Computed values

Crystal & Space group & Functional & Remark & Minimum optical phonon frequency ω$_{min}$ at the Γ point (imaginary modes negative) [cm-1] \\
\hline
BaAu4Sn & F-43m & PET-OMat-S (machine-learned potential) & - & 29.08 \\
MgLaPt$_{2}$Al$_{2}$ & P$\bar{3}$m1 & PET-MAD-S 1.6 (machine-learned potential) & - & 66.30 \\
Sc$_{4}$CuO$_{7}$ & C2/m & PBEsol & - & -33.54 \\
TiTa$_{2}$NiSi$_{4}$ & Pmm2 & HSE06 & - & 92.24 \\
CoAu3Sn4 & P-3m1 & HSE06 & - & 48.15 \\
InGaNAs & Pmm2 & PET-OMAD-S (machine-learned potential) & - & 39.73 \\
V$_{3}$Co$_{4}$Si & Pmmm & MACE-MPA-0 (machine-learned potential) & doubtful: it relaxed to a cell whose proportions differ from the given one's by over 8% & -116.0 \\
MnFe$_{6}$Ni$_{7}$ & P4/mmm & MEAM (force field) & - & 38.63 \\